With RPA@r2SCAN, we obtain for ordered ZrTe$_{0.25}$Se$_{0.75}$ (space group I4mm) an enthalpy of mixing ΔH$_{mix}$ from the P4/nmm end members ZrTe and ZrSe of 30.43 meV per atom.